First-principles data

At the r²SCAN level, Zr3Al3Si2C4 in P-3m1, #164 (in the unit cell of Ti3Al3Si2C4) shows an avg. NN distance rNN of 2.183 Å and an average distance from the Zr site to the atoms in its nearest-neighbour shell of 2.201 Å.
At the GGA-PBEsol level, B3P2Sb in Imm2, #44 (+3.6% [100] uniaxial strain, lateral dimensions fixed) shows an avg. NN distance rNN of 2.006 Å, a shortest B nearest-neighbour distance of 1.958 Å and a longest center-to-vertex distance in the B coordination polyhedron of 2.225 Å.
According to HSE06+D3, BeS in P-3m1 (-3% biaxial strain in the (0001) plane, other dimensions held) has an avg. NN distance rNN of 2.033 Å, a shortest Be nearest-neighbour distance of 2.033 Å and a longest center-to-vertex distance in the Be coordination polyhedron of 2.186 Å.
According to r²SCAN, LuNbO4 in C2/c (on the lattice of BiNbO4) has an avg. NN distance rNN of 1.972 Å and a mean distance between the lutetium site and the 8 closest atoms of 2.418 Å.
At the HSE level, In2Al2PAs3 in R3m (+1.12% shear strain between [1-100] and [11-20]) shows an avg. NN distance rNN of 2.493 Å, a shortest As nearest-neighbour distance of 2.447 Å and a longest center-to-vertex distance in the As coordination polyhedron of 2.647 Å.
According to r²SCAN, BiAsO4 in I4_1/a, #88 ((110) plane strained biaxially by -1.5%, remaining dimensions unchanged) has an avg. NN distance rNN of 1.809 Å, a shortest As nearest-neighbour distance of 1.694 Å and a longest center-to-vertex distance in the As coordination polyhedron of 1.694 Å.
According to r²SCAN, TaFePtPd in I-4m2, #119 ((001) plane strained biaxially by +2%, remaining dimensions unchanged) has an avg. NN distance rNN of 2.781 Å, a shortest Fe nearest-neighbour distance of 2.781 Å and a longest center-to-vertex distance in the Fe coordination polyhedron of 2.797 Å.
According to GGA-PBEsol, PdBaAs in P-6m2 (on the lattice of LiBaAs) has an avg. NN distance rNN of 2.869 Å and a mean distance between the palladium site and the 3 closest atoms of 2.587 Å.
According to r²SCAN, Ga3PSb2 in Imm2 (on the lattice of In3PSb2) has an avg. NN distance rNN of 2.635 Å and a mean distance between the gallium site and the 4 closest atoms of 2.747 Å.
According to r²SCAN, ordered IrAl0.5Ga0.5 in Fm-3m, #225 (in the unit cell of Ir2ZnGa) has an avg. NN distance rNN of 2.605 Å and a mean distance between the aluminum site and the 8 closest atoms of 2.605 Å.
At the r²SCAN level, wurtzite GaP ((10-10) plane strained biaxially by +1.5%, remaining dimensions unchanged) shows an avg. NN distance rNN of 2.373 Å, a shortest Ga nearest-neighbour distance of 2.373 Å and a longest center-to-vertex distance in the Ga coordination polyhedron of 2.400 Å.
According to GGA-PBEsol, In10PN in P2/m, #10 (in the unit cell of Y10PN) has an avg. NN distance rNN of 2.889 Å and an average distance from the In site to the atoms in its nearest-neighbour shell of 3.493 Å.